Calculated properties

Task: estimate the r2SCAN+U result for Ge1 Mn2 O12 Ti3 (#35).
Answer: computed minimum direct band gap 1.38 eV

Task: estimate the HSE result for RbTlIn2Se4 (P4/nbm).
Answer: computed minimum direct band gap 2.59 eV